r2SCAN predicts that ScTiW (Imma) has a density of states within about 0.2 eV of the Fermi level of 1.920 states/eV per atom, a Drude plasma energy (mean over directions) of 3.601 eV and a resistivity times mean free path, ρλ (mean over directions) of 8.957 10⁻¹⁶ Ω m².